First-principles data

When MoO2Cl2 adsorbed on aminated monoclinic HfO2(001) with 3.8 × 10¹⁴ cm⁻² bridging NH2 and 3.8 × 10¹⁴ cm⁻² bridging OH (1.06 nm² supercell, gas pressure 10 Pa) is calculated with transition-state theory on r2SCAN+rVV10 (remark: not checked against measurements; the slab has a lower form), the log10 of the equilibrium fractional coverage by the intact molecule at 250 °C, ignoring reactions is 0.0.
When tris(methylcyclopentadienyl)yttrium adsorbed on bare TiN(100) surface (1.16 nm² periodic slab model) is calculated with RPBE//r2SCAN+rVV10 (remark: not checked against measurements), the molecular adsorption energy (negative if bound) is 0.53 eV.